First-principles data

Ga2PSb (R3m), Cd at the Ga position (CdGa) (next to 1 P and 3 Sb), 12.5% Cd substitution by DFT-PBEsol -> D(E) averaged from about 0.4 eV below to about 0.4 eV above E_F 0.154 states/eV per atom